Simulation summary

According to DFT-r2SCAN, scandium nickel silicide (Sc3Ni6Si2) (Im-3m, no. 229) has a volume of 13.5 Å³/atom.
At the DFT-r2SCAN level, AgCr2As2S4 (P3m1, no. 156) shows a density of 4.75 g/cm³, an energy above competing phases of 47 meV/atom, a cohesive energy of 3.64 eV/atom and a states at Fermi level of 0.30 per eV per atom.
At the DFT-PBEsol level, Mo2GaB2 (Pmmn) shows a density of 8.60 g/cm³, an energy above competing phases of 21 meV/atom and a states at Fermi level of 0.25 per eV per atom.
At the r2SCAN+rVV10 level, CuBS2 (Pca21, no. 29) shows a density of 4.12 g/cm³, an energy above competing phases of -20 meV/atom and a cohesive energy of 4.61 eV/atom.
According to DFT-r2SCAN, Ga7RuSi8O28 (P1, no. 1) has an energy of formation of -2.45 eV/atom.
According to DFT-r2SCAN, Hf2Zr7InC8Sb (R3m) has a density of 7.92 g/cm³, an energy above competing phases of 37 meV/atom, a cohesive energy of 7.15 eV/atom and a states at Fermi level of 0.30 per eV per atom.
According to r2SCAN+rVV10, Cs2CaP2S6 (P21/c) has a shear modulus of 8 GPa and a Young's modulus of 21 GPa.
At the DFT-r2SCAN level, intermetallic NiPd2 (C2221, no. 20) shows a net moment of 0.51 μB/atom.